Calculated properties

Ga4PAs2Sb (#160); PBEsol; volume 23.4 Å³ per atom
chalcopyrite zinc silicon nitride; PET-MAD-S 1.6 (machine-learned potential); volume 10.2 Å³ per atom
Al2GaNP2 (#8); PBEsol (remark: without LO-TO splitting); highest zone-center phonon 631 cm⁻¹
KO2Cl (#63); PBEsol (remark: without LO-TO splitting); highest zone-center phonon 819 cm⁻¹
Sr-In compound SrIn5 (#191); r²SCAN; resistivity times mean free path, ρλ (along c) 20.14 10⁻¹⁶ Ω m²
NaNCO (R3m); PBEsol; calculated smallest direct gap 4.563 eV
CaMgRh2Ge2 (calcium magnesium rhodium germanide) (#164); LDA; formation energy -0.71 eV per atom
MgRuO4 (magnesium ruthenium oxide) (#30); LDA; volume 10.1 Å³ per atom